First-principles data

hydroxylated monoclinic HfO2(-111), with 2.3 terminal OH and 2.3 bridging OH per nm², surface O atom (bonded to 3 Hf, and to Mo of the adsorbate; 1.0 Å below the adsorbate-free surface's top heavy atom) beside the adsorbed product of the step O-H* + MoCl5 → O-MoCl4* + HCl, coverage 0.76 per nm² by r2SCAN+rVV10 (remark: the product may have lower forms) => shortest O–Hf bond length 2.22 Å, d_max(O–Hf) 2.40 Å, substrate–adsorbate bond distance d(O–Mo) 2.08 Å
gas-phase dissociative electron attachment e⁻ + ZrCp(NMe2) → ZrCp + NMe2⁻ by B2GP-PLYP-D3(BJ)//ωB97X-D3(BJ) (remark: not checked against measurements; a ground state's spin is unsure) => thermodynamic threshold (T = 0 K) 3.55 eV